Task: estimate the r²SCAN result for trigonal Sc2S in P-3m1 (+1.2% uniaxial strain parallel to [1-100]).
Answer: lowest optical phonon at the zone centre (negative if imaginary) 177.3 cm⁻¹

Q: What does HSE06 give for monoclinic Sr2Si2As3P in C2?
A: The hole mass (harmonic mean over directions) is 0.317 m_e and the energy of mixing from SrSiAs2 and SrSiP2 in the I-42d structure is 1.262 meV/atom.

Q: What does r²SCAN give for Mg2GeO4 in Fd-3m (-2% biaxial strain in the (001) plane)?
A: The energy relative to the unstrained cell is 8.416 meV/atom and the mean in-plane stress, positive in tension is -6.941 GPa.

Task: estimate the r²SCAN+D3(BJ) result for Sb2Se2Te in C2/m.
Answer: lattice constant a 7.128 Å, lattice constant b 4.110 Å, lattice constant c 10.13 Å, density 6.090 g/cm³, mean distance to the nearest neighbour 2.872 Å and mean distance from Te to its 6 nearest neighbours 3.142 Å

Task: estimate the HSE06 result for Al3GaC2O2 in Fmm2.
Answer: highest zone-centre vibration of the computed cell 826.9 cm⁻¹ and energy of mixing from Al2CO and Ga2CO in the P-4m2 structure -13.03 meV/atom

Q: What does PET-OMat-S (machine-learned potential) give for tetragonal MgPt2In in P4/mmm?
A: The volume is 17.0 Å³ per atom.

Task: estimate the r²SCAN result for tetragonal CsRbGa2O4 in I-4.
Answer: formation energy -1.99 eV per atom

Task: estimate the DD-PBE0 result for Cs2Cd3Zr2S8 in P-1.
Answer: computed smallest direct gap 4.098 eV